Simulation summary

O vacancy with added 2 H near the interface of SiO2 on the polar faces of 4H-SiC, 5.0 Å into the amorphous SiO2 from interface 1, the Si face (0001) of 4H-SiC against SiO2
functional: HISS
remark: one site in one model; one charge is only metastable; the passivant doesn't stay bonded at the defect; the same calculation in HSE06 missed its lab check
trap energy ET − EV for the +4/+2 transition, with EV of 4H-SiC: -1.07 eV
trap energy ET − EV for the +3/+2 transition, with EV of 4H-SiC: -2.28 eV
trap energy ET − EV for the +1/0 transition, with EV of 4H-SiC: -2.01 eV